| Formula | Symmetry | Functional | Static relative permittivity |
|---|---|---|---|
| NaFe3(SO4)2(OH)6 | C2 | PBEsol+U | 14.3 |